Calculated properties

We ran rev-vdW-DF2 on CpH adsorbed on Al-terminated Al3Ta(110) (remark: this method missed its lab check) and found that its adsorption energy ΔE_ads (exothermic negative) is -0.91 eV and its formation energy w.r.t. CH4(g) + H2(g) is 5.09 eV. We ran RPBE-D3//r2SCAN+rVV10 on adsorbed Cl2 on Si(110):H with every surface Si site bearing one H (coverage 0.80 per nm², intact) (remark: not checked against measurements; at best metastable, as a reacted form is lower in r2SCAN+rVV10) and found that its adsorbate binding energy E_b (more negative = stronger binding) is -0.20 eV. When NO on pristine freestanding graphene (coverage 0.77 per nm², intact) is calculated with rev-vdW-DF2//r2SCAN+rVV10 (remark: not checked against measurements), the adsorbate binding energy E_b (more negative = stronger binding) is -0.14 eV. When atomic F adsorbed on bare Ge(111), with adatoms and rest atoms (2×2) (coverage 0.60 per nm²) is calculated with RPBE-D3//r2SCAN+rVV10 (remark: the same calculation in r2SCAN+rVV10 missed its lab check; the gap nearly closes, so it's sensitive to the cell and method), the adsorbate binding energy E_b (more negative = stronger binding) is -4.17 eV and the E_ads (vs. ½ F2) is -3.19 eV. We ran r2SCAN+rVV10//rev-vdW-DF2 on the SiCl3OC(CH3)(CHC(CH3)(O)) surface species on (011)-oriented, Si-terminated PtSi (axes chosen so that b < a < c) (remark: the same calculation in rev-vdW-DF2 missed its lab check; a lower, chelated state may have been missed) and found that its adsorption energy ΔE_ads (exothermic negative) is -2.96 eV and its E_f vs. CH4(g), H2O(g), SiH4(g), HCl(g) and H2(g) is 0.07 eV. When HN(CH3)2 adsorbed on Si-terminated tetragonal MoSi2(112) precovered with 2.4 N(CH3)2 per nm² (1.24 nm² cell) is calculated with r2SCAN+rVV10//rev-vdW-DF2 (remark: the same calculation in rev-vdW-DF2 missed its lab check on clean surfaces), the adsorption energy ΔE_ads (exothermic negative) is -1.46 eV and the ΔE_ads relative to the clean surface (positive = weaker adsorption) is 0.10 eV. When adsorbed methanol on the bare (110) surface of molybdenum (coverage 0.89 per nm², intact) is calculated with vdW-DF2 (remark: the same calculation in r2SCAN+rVV10 missed its lab check; at best metastable, as a reacted form is lower in r2SCAN+rVV10), the adsorbate binding energy E_b (more negative = stronger binding) is -0.67 eV. When InCl3 over fluorinated c-In2O3(111) (bixbyite, 10.1 F per nm²) (coverage 0.56 per nm², intact) is calculated with RPBE-D3//r2SCAN+rVV10 (remark: not checked against measurements; one of several forms of this termination; counts from the monomer, though the vapour can be largely dimers; a bond of the surface opens), the adsorbate binding energy E_b (more negative = stronger binding) is -1.41 eV. When CH3CCH on CsCl-type RuSi(110) terminated by both Ru and Si is calculated with rev-vdW-DF2 (remark: this method missed its lab check), the adsorption energy ΔE_ads (exothermic negative) is -1.78 eV and the formation energy w.r.t. CH4(g) + H2(g) is 3.05 eV. When the CH4 adsorbate on the Ni/Si-terminated NiSi(111) facet is calculated with RPBE//rev-vdW-DF2 (remark: the same calculation in rev-vdW-DF2 missed its lab check), the adsorption energy ΔE_ads (exothermic negative) is 0.07 eV. When Al(CH3)2Cl on Al-terminated θ-CuAl2(001) with 6.8 preadsorbed CH3 per nm² (1.46 nm² cell) is calculated with rev-vdW-DF2 (remark: this method missed its lab check on clean surfaces; the surface itself rearranges), the adsorption energy ΔE_ads (exothermic negative) is -0.55 eV. When CO on Al-terminated gamma-TiAl(110) is calculated with RPBE//rev-vdW-DF2 (remark: the same calculation in rev-vdW-DF2 missed its lab check), the adsorption energy ΔE_ads (exothermic negative) is -0.90 eV and the formation energy w.r.t. CH4(g) + H2O(g) + H2(g) is 1.82 eV. We ran rev-vdW-DF2//r2SCAN+rVV10 on GeH4 adsorbed on the β-Si3N4(0001) surface bearing 6.0 F and 6.0 NH groups per nm² (coverage 0.67 per nm², intact) (remark: not checked against measurements) and found that its adsorbate binding energy E_b (more negative = stronger binding) is -0.22 eV. When atomic N adsorbed on amorphous SiO2 with 4.1 Si-CH3 per nm² (coverage 0.69 per nm²) is calculated with rev-vdW-DF2//r2SCAN+rVV10 (remark: not checked against measurements; one small patch, and a learned potential made the glass; at best metastable, as a reacted form is lower in r2SCAN+rVV10; a bond of the surface opens), the adsorbate binding energy E_b (more negative = stronger binding) is -1.28 eV and the E_ads (vs. ½ N2) is 3.87 eV. We ran RPBE//rev-vdW-DF2 on RhCp(CO)2 adsorbed on Rh(111) precovered with 5.1 O per nm² (1.57 nm² cell) (remark: the same calculation in rev-vdW-DF2 missed its lab check on clean surfaces) and found that its adsorption energy ΔE_ads (exothermic negative) is -0.76 eV. We ran ωB97M-V//r2SCAN+rVV10 on benzotriazole adsorbed on amorphous Si2N2O with 1.7 NH2, 3.4 OH and 3.4 NH per nm² (coverage 0.85 per nm², intact) (remark: not checked against measurements; one small patch, and a learned potential made the glass; the surface is metastable, as it has a lower form) and found that its adsorbate binding energy E_b (more negative = stronger binding) is -1.13 eV. We ran r2SCAN+rVV10 on CoCp(CO)2 adsorbed on bare Cu2O(111) (coverage 0.81 per nm², intact) (remark: not checked against measurements; the surface is metastable, as it has a lower form; a bond of the surface opens) and found that its adsorbate binding energy E_b (more negative = stronger binding) is -1.85 eV. We ran HSE06-D3//r2SCAN+rVV10 on SiH4 adsorbed on hydroxylated α-Al2O3(1-102), with 4.1 terminal OH and 4.1 bridging OH per nm² (coverage 0.82 per nm², intact) (remark: not checked against measurements) and found that its adsorbate binding energy E_b (more negative = stronger binding) is -0.60 eV. We ran RPBE//rev-vdW-DF2 on cymene adsorbed on Ru(10-11) (cymene: p-cymene) (remark: the same calculation in rev-vdW-DF2 missed its lab check) and found that its adsorption energy ΔE_ads (exothermic negative) is -0.57 eV and its formation energy w.r.t. CH4(g) + H2(g) is 9.43 eV. When BuNH2 adsorbed on bare β-Mo2N(001) (coverage 0.69 per nm², intact) is calculated with r2SCAN+rVV10 (remark: this method missed its lab check; the surface is metastable, as it has a lower form), the adsorbate binding energy E_b (more negative = stronger binding) is -1.80 eV. When HF/GaAs(110), clean surface (coverage 0.74 per nm², intact) is calculated with HSE06-D3//r2SCAN+rVV10 (remark: the same calculation in r2SCAN+rVV10 missed its lab check), the adsorbate binding energy E_b (more negative = stronger binding) is -0.49 eV. We ran optB88-vdW//rev-vdW-DF2 on TiBr4 adsorbed on the Br-precovered Si-terminated C54-TiSi2(111) surface (8.8 Br/nm²) (1.36 nm² cell) (remark: the same calculation in rev-vdW-DF2 missed its lab check on clean surfaces; the surface itself rearranges; it may split as it lands; the layer has a lower arrangement that the search missed; the search may have missed a lower arrangement of the layer; may include a further rebuilding of the surface; the layer is metastable) and found that its adsorption energy ΔE_ads (exothermic negative) is -0.64 eV. When aniline adsorbed on chlorinated monoclinic HfO2(-111), with 2.3 terminal Cl and 6.9 bridging Cl per nm² (coverage 0.76 per nm², intact) is calculated with HSE06-D3//r2SCAN+rVV10 (remark: not checked against measurements), the adsorbate binding energy E_b (more negative = stronger binding) is -0.76 eV. When MeCpH adsorbed on Pt(111) (MeCpH: 1-methylcyclopentadiene) is calculated with RPBE//rev-vdW-DF2 (remark: the same calculation in rev-vdW-DF2 missed its lab check), the adsorption energy ΔE_ads (exothermic negative) is -0.70 eV and the formation energy w.r.t. CH4(g) + H2(g) is 6.43 eV.